DFT results

| Crystal | Symmetry | Functional | Remark | Result |
|---|---|---|---|---|
| YNi2ScO6 | R3, rhombohedral | r2SCAN+U | - | site magnetic moment (max.) 1.54 μB; magnetic polarization J 0.22 T; energy of the lowest non-ferromagnetic order relative to the ferromagnetic state 17 meV per magnetic atom |
| Lu7Y2Pd5Cu2 | P4mm | r2SCAN meta-GGA | the magnetic order is undecided | site magnetic moment (max.) 0.19 μB; magnetic polarization J 0.02 T; Fermi-level spin polarization magnitude 6 %; energy of the lowest non-ferromagnetic order relative to the ferromagnetic state -2 meV per magnetic atom |
| CsCo2P2 | I4/mmm, tetragonal | r2SCAN meta-GGA | the magnetic order is undecided | site magnetic moment (max.) 0.30 μB; magnetic polarization J 0.00 T; Fermi-level spin polarization magnitude 0.0 %; energy of the lowest non-ferromagnetic order relative to the ferromagnetic state -0.8 meV per magnetic atom |
| LuCo3B2 | P6/mmm, hexagonal | r2SCAN meta-GGA | - | site magnetic moment (max.) 0.57 μB; magnetic polarization J 0.05 T; Fermi-level spin polarization magnitude 6 %; energy of the lowest non-ferromagnetic order relative to the ferromagnetic state -9 meV per magnetic atom |
| NaRuO4 (sodium perruthenate) | I41/a, tetragonal | r2SCAN+rVV10 | - | site magnetic moment (max.) 0.35 μB; magnetic polarization J 0.00 T |
| Pr2CuTl | Fm-3m, cubic | r2SCAN meta-GGA | 4f moments left out | site magnetic moment (max.) 0.12 μB; magnetic polarization J 0.05 T; Fermi-level spin polarization magnitude 37 %; energy of the lowest non-ferromagnetic order relative to the ferromagnetic state 7 meV per magnetic atom |
| TiO (titanium monoxide) | Fm-3m, cubic | r2SCAN meta-GGA | - | site magnetic moment (max.) 0.83 μB; magnetic polarization J 0.00 T; Fermi-level spin polarization magnitude 0.0 %; energy of the lowest non-ferromagnetic order relative to the ferromagnetic state -39 meV per magnetic atom |
| Gd2NF3 | P-4m2, tetragonal | r2SCAN meta-GGA | - | site magnetic moment (max.) 6.86 μB; magnetic polarization J 0.00 T; energy of the lowest non-ferromagnetic order relative to the ferromagnetic state -3 meV per magnetic atom |